Calculated properties

With optB88-vdW//rev-vdW-DF2, we obtain for the reaction Ti(CH3)Cp2* → Ti(CH3)(Cp)* + (Cp)* on Si-terminated TiSi(210) (axes b < c < a) (remark: this method puts whole depositions too far uphill) a reaction energy E_rxn, non-interacting separate adsorbates of -0.80 eV.
With r2SCAN+rVV10, we obtain for the reaction O-H* + O-Sb(OEt)2* → (O)2Sb(OEt)* + EtOH (later ligand exchange; following O-H* + Sb(OEt)3 → O-Sb(OEt)2* + EtOH; the grafted Sb is bonded to one O of the surface) on OH-covered a-SiO2 with 4.1 OH nm⁻² (lateral cell area of 1.45 nm²) (remark: not checked against measurements; one patch of a glass that a learned potential made) a reaction energy to the separated products of 0.82 eV, a ΔE_rxn (adsorbed products, before desorption) of 0.58 eV and an energy needed to release the adsorbed product into the gas phase of 0.24 eV.
Calculations on the reaction O-H* + O-SiCl3* → (O)2SiCl2* + HCl (later ligand exchange; following O-H* + SiCl4 → O-SiCl3* + HCl; the grafted Si is bonded to one O of the surface) on hydroxylated alpha-Al2O3 (0001) surface with 15.3 bridging OH groups per square nanometre (lateral cell area of 1.37 nm²) with ωB97M-V//r2SCAN+rVV10 (remark: not checked against measurements) yield an energy of reaction to the separated products, best of the sites examined of 0.48 eV.
Calculations on the reaction Hf(MeCp)* → Hf(cyclo[C(CH2)CHCHCHCH])* + H* on Si-terminated HfSi(210) (axes b < c < a) with r2SCAN+rVV10//rev-vdW-DF2 (remark: this method puts whole depositions too far uphill) yield a reaction energy E_rxn, non-interacting separate adsorbates of -0.01 eV.
With r2SCAN+rVV10//rev-vdW-DF2, we obtain for the CH3CCH* → CH3CC* + H* step on the (001) face of Al/Cu-terminated η2-CuAl, indexed with b < c < a (remark: not checked against measurements) a reaction energy E_rxn, non-interacting separate adsorbates of 0.76 eV.
Calculations on the loss of one H atom from adsorbed HCOOH to the Mo(321) surface, leaving HCOO* and H*, at an iodine precoverage of 5.4 atoms per nm² (lateral cell area: 1.11 nm²) with optB88-vdW//rev-vdW-DF2 (remark: not checked against measurements; the layer rearranges into a higher form than its reference, and a lower one may exist) yield a reaction energy E_rxn, non-interacting separate adsorbates of -1.22 eV.
With r2SCAN+rVV10//rev-vdW-DF2, we obtain for the reaction W(CH2)(CH3)5* → W(CH3)5* + CH2* on W(110) (remark: this method puts whole depositions too far uphill) a reaction energy E_rxn, non-interacting separate adsorbates of -1.58 eV.
With rev-vdW-DF2, we obtain for the elementary step *SiCl3I → *SiCl2I + *Cl on the Ni/Si-terminated (010) facet of NiSi in the cell setting with b < a < c (remark: not checked against measurements) a reaction energy E_rxn, non-interacting separate adsorbates of -1.33 eV.
With rev-vdW-DF2 on r2SCAN+rVV10 geometries, we obtain for the reaction Ga-O + NH3 → Ga-NH2 + H-O of one molecule with one Ga-O bond in Ga2O3 in the amorphous state (attack at the Ga of one GaO4 unit, 1.88 Å bond taken as typical, leaving O shared by 3 Ga at 123° and 136° to this bond) (remark: the same calculation in r2SCAN+rVV10 missed its lab check on reaction energies; a learned potential made the glass; other bonds change too; the search is unsure in glasses with a metal; the attacked bond doesn't fully break) an energy of the product minus that of the free molecule plus the empty glass of 0.63 eV.
Calculations on the etch step (*Ge)GeF3 + F(g) → *Ge• + GeF4(g) (F• breaking the last Ge-Ge back bond; once the site has reacted with 2 HF) on germanium (100)-(2×1) with a single hydrogen on each dimer atom (A = 1.28 nm² per surface cell) with rev-vdW-DF2//r2SCAN+rVV10 (remark: not checked against measurements) yield a reaction energy from the separated reactants to the separated products of -2.87 eV.
Calculations on the etch step (*NH)2(*O)Si(OH) + H2O(g) → (*NH)(*O)Si(OH)2 + *NH2 (H2O breaking the Si-N back bond, with a neighbouring group of the surface as the proton's relay) on a-Si2N2O (1.7 NH2 nm⁻², 3.4 OH nm⁻², 3.4 NH nm⁻²) (attack on the 1.73 Å bond of the Si with pre-reaction bonds to O (1.62, 1.66 Å) and N (1.70, 1.73 Å), in a cell of 1.18 nm²) with HSE06-D3(BJ)//r2SCAN+rVV10 (remark: not checked against measurements; its edge-sharing tetrahedra may be unusually reactive; one patch of a glass that a learned potential made; one site of one small amorphous model; the surface is metastable, as it has a lower form) yield a relative energy of the product (separated reactants = 0) of -0.71 eV.
Calculations on the reaction ZrBr3* → ZrBr2* + Br* on Al-terminated D023-ZrAl3(110) with r2SCAN+rVV10//rev-vdW-DF2 (remark: this method puts whole depositions too far uphill) yield a reaction energy E_rxn, non-interacting separate adsorbates of -0.30 eV.
Calculations on the etch step (*GeH)(*Si)2SiH + F2(g) → (*Si)2SiHF + *GeHF (F2 breaking the Si-Ge dimer bond) on H/Si0.5Ge0.5(100)-(2×1) at a coverage of one H on each dimer atom (attack on the 2.46 Å bond of Si, initial distances to H, Si, Si and Ge of 1.49, 2.35, 2.36 and 2.46 Å respectively, 1.22 nm² slab cell) with HSE06-D3(BJ)//r2SCAN+rVV10 (remark: not checked against measurements; one random arrangement of the alloy) yield a relative energy of the product (separated reactants = 0) of -6.91 eV.
With PBE0-D3(BJ) on r2SCAN+rVV10 geometries, we obtain for the reaction Si-Si + H2S → Si-SH + H-Si of one molecule with one Si-Si bond in hydrogenated amorphous Si network (H12Si108) in which 10% of the atoms are H (at one reaction site screened for a low transition-state energy, with a 2.39 Å bond, first shell of attacked Si: 4 Si, of leaving Si: 4 Si at 94°, 120° and 124° from that bond) (remark: the same calculation in r2SCAN+rVV10 missed its lab check on reaction energies; a learned potential made the glass; some cells of the glass have a lower form) an energy of the product minus that of the free molecule plus the empty glass of -0.22 eV.
Calculations on the reaction In(CH3)3(g) → In(CH3)2* + CH3* (dissociative adsorption; In(CH3)2 goes to the P atom and CH3 to the In atom) at two bonded surface atoms (bare In and bare P) on clean InP(110) (1.47 nm² cell) with r2SCAN+rVV10 (remark: not checked against measurements; other bonds change too) yield a final-state energy referenced to the separated reactants of -1.51 eV.
Calculations on the reaction of adsorbed Al(CH3) with adsorbed H to form adsorbed Al and adsorbed CH4 on Al-terminated NiAl(100) with r2SCAN+rVV10//rev-vdW-DF2 (remark: this method puts whole depositions too far uphill) yield a reaction energy E_rxn, non-interacting separate adsorbates of 0.47 eV.
With RPBE//rev-vdW-DF2, we obtain for the reaction Ti(N(CH3)2)2Cl* → Ti(N(CH3)2)Cl* + N(CH3)2* on N/Ti-terminated TiN(100) (remark: this method puts whole depositions too far uphill) a reaction energy E_rxn, non-interacting separate adsorbates of 0.52 eV.
With RPBE//rev-vdW-DF2, we obtain for the reaction Hf(cyclo[CCHCHCHCH])Cl* → Hf(cyclo[CCHCHCHCH])* + Cl* on Hf/N-terminated HfN(100) (remark: this method puts whole depositions too far uphill) a reaction energy E_rxn, non-interacting separate adsorbates of 0.72 eV.
Calculations on the reaction Si-N + H2S → Si-SH + H-N of one molecule with one Si-N bond in H-containing amorphous SiOCN (11 at.% H, simulated as Si40O40N18C10H14) (one 1.72 Å bond picked for low TS energy, with 1 O and 3 N on the attacked Si and 1 H and 2 Si on the leaving N, whose other bonds make 116° and 116° with the reacting bond) with r2SCAN+rVV10 (remark: this method missed its lab check on reaction energies; the glass is a bond-switching model; the attacked bond doesn't fully break) yield an energy of the product minus that of the free molecule plus the empty glass of -0.05 eV.
With optB88-vdW//rev-vdW-DF2, we obtain for the reaction CH3CH2CHC* → CH3CHCHC* + H* on Si-terminated hexagonal MoSi2(10-11) (remark: not checked against measurements) a reaction energy E_rxn, non-interacting separate adsorbates of 0.26 eV.
With r2SCAN+rVV10//rev-vdW-DF2, we obtain for the reaction Ru(dmpd)2* + O* → Ru(dmpd)* + CH3C(CH2)CHC(CH3)CH2O* on Ru(10-11) (dmpd: 2,4-dimethylpentadienyl) (remark: this method puts whole depositions too far uphill) a reaction energy E_rxn, non-interacting separate adsorbates of -2.99 eV.
With optB88-vdW//rev-vdW-DF2, we obtain for decomposition of surface-bound Rh(cyclo-C(CH2)CHCHCHCH) to adsorbed Rh and adsorbed cyclo-C(CH2)CHCHCHCH on rhodium (100) (remark: this method puts whole depositions too far uphill; an adsorbate's ring lies on the surface, and has nearly left its metal) a reaction energy E_rxn, non-interacting separate adsorbates of -0.08 eV.
With RPBE//r2SCAN+rVV10, we obtain for the ligand transfer F* + AlCl(CH3)2 → Cl* + AlF(CH3)2, which hands Cl to a top In atom (originally bonded to 6 F; already with 2 Cl in place of as many F) on InF3(01-12) facet (A = 1.17 nm² per surface cell) (remark: not checked against measurements; the ligand ends on another atom) a reaction energy from the separated reactants to the separated products of -0.04 eV.
Calculations on SiCl2F(ads) → SiCl2(ads) + F(ads) on Ti5Si3(0001) with mixed Si/Ti termination with r2SCAN+rVV10//rev-vdW-DF2 (remark: not checked against measurements; run without spin, with rev-vdW-DF2's change with spin added; the program warned about an electronic state) yield a reaction energy E_rxn, non-interacting separate adsorbates of -1.17 eV.
With optB88-vdW//rev-vdW-DF2, we obtain for Al(CH3)F(a) → Al(CH3)(a) + F(a) on the Al-terminated (10-11) face of Ni2Al3 (remark: this method puts whole depositions too far uphill) a reaction energy E_rxn, non-interacting separate adsorbates of -0.30 eV.
With HSE06-D3(BJ)//r2SCAN+rVV10, we obtain for the etch step (*Si)3SiBr + F(g) → Si-F-Si, with the radical bridging the two atoms whose bond has parted (F• breaking the Si-Si back bond) on Si(111) with a full layer of Br, one on each top Si atom (A = 1.15 nm² per surface cell) (remark: not checked against measurements; its electronic state is in doubt) an energy of reaction, separated reactants to product of -2.02 eV.
Calculations on the reaction Si-CH3 + H2S → Si-SH + CH4 of one molecule with one Si-CH3 bond in carbon-doped oxide (SiCOH) with one CH3 for every three Si (amorphous Si30C10O55H30 model) (one bond chosen for product stability, 1.84 Å long, coordination 3 O + 1 C at the attacked Si and 3 H + 1 Si at the leaving C, angles to the bond at that C 110°, 111°, 112°) with r2SCAN+rVV10 (remark: this method missed its lab check on reaction energies; the glass is a bond-switching model) yield a net reaction energy (zero at infinitely separated molecule and glass, byproduct evolved as free gas, exothermic negative) of -0.68 eV.
With rev-vdW-DF2 on r2SCAN+rVV10 geometries, we obtain for the reaction La-O + H2 → La-H + H-O of one molecule with one La-O bond in amorphous La2Si2O7 (at one 2.43 Å bond picked as typical, with the attacked La bonded to 8 O, and the leaving O to 1 Si and 2 La at angles of 108° and 157° to the bond) (remark: the same calculation in r2SCAN+rVV10 missed its lab check on reaction energies; a learned potential made the glass; other bonds change too; the search is unsure in glasses with a metal; the attacked bond doesn't fully break) an energy of the product minus that of the free molecule plus the empty glass of 1.75 eV.
With r2SCAN+rVV10//rev-vdW-DF2, we obtain for the reaction Ta((CH3)3CN)(N(CH3)2)N* → Ta((CH3)3CN)N* + N(CH3)2* on N-terminated ε-TaN(10-11) (remark: this method puts whole depositions too far uphill) a reaction energy E_rxn, non-interacting separate adsorbates of 0.20 eV.
Calculations on the elementary step *CO2 → *CO + *O over Sc/Si-terminated ScSi(010) (lattice parameters ordered c < a < b) with optB88-vdW//rev-vdW-DF2 (remark: not checked against measurements) yield a reaction energy E_rxn, non-interacting separate adsorbates of -0.27 eV.
Calculations on the reaction SiF4* → SiF3* + F* on Si-terminated Mo3Si(110) precovered with 14.8 Si per nm² (1.35 nm² cell) with optB88-vdW//rev-vdW-DF2 (remark: not checked against measurements; the surface itself rearranges; the layer rearranges into a higher form than its reference, and a lower one may exist; an adsorbed state may be short-lived; the layer has a lower arrangement that the search missed) yield a reaction energy E_rxn, non-interacting separate adsorbates of -0.96 eV.
With r2SCAN on r2SCAN+rVV10 geometries, we obtain for the reaction Si-O + NH3 → Si-NH2 + H-O of one molecule with one Si-O bond in glassy SiO_x at x = 1.5 (Si44O66 structural model) (one typical 1.62 Å bond, attacked Si coordination: 3 O + 1 Si, leaving O coordination: 2 Si, angle at leaving O: 150°) (remark: the same calculation in r2SCAN+rVV10 missed its lab check on reaction energies; the glass is a bond-switching model; other bonds change too) an energy of the product minus that of the free molecule plus the empty glass of 1.39 eV.